Calculated properties

When gaseous SiEt (name: ethylsilicon) is calculated with binary-encounter-Bethe (BEB) theory on G0W0 levels//ωB97X-D3(BJ) (remark: this method missed its lab check), the total electron-impact ionization cross section at the peak is 10.4 Å².
When gaseous WS3 (name: tungsten trisulfide) is calculated with binary-encounter-Bethe (BEB) theory on G0W0 levels//ωB97X-D3(BJ) (remark: not checked against measurements), the total electron-impact ionization cross section at the peak is 17.6 Å² and the electron energy at the ionization cross section maximum is 59 eV.
When gaseous AlCl2(NMe2) (name: dichloro(dimethylamido)aluminium) is calculated with binary-encounter-Bethe (BEB) theory on Hartree-Fock orbitals with an ωB97M-V threshold (remark: this method missed its lab check), the total electron-impact ionization cross section at the peak is 16.1 Å².
We ran binary-encounter-Bethe (BEB) theory on G0W0 levels//ωB97X-D3(BJ) on gaseous AlHF2 (name: difluorohydridoaluminium) (remark: this method missed its lab check) and found that its total electron-impact ionization cross section at the peak is 5.06 Å².